Calculated properties

CoAu2Zn5 (space group I4/mmm), (100) surface, 3.9 Å film by PBEsol => work function 4.6 eV